ordered TlIn₀.₅Ga₀.₅Se₂ (I4̄2m), uniaxial [001] strain of +1.5% by PBE -> V/N 29.0 Å³ per atom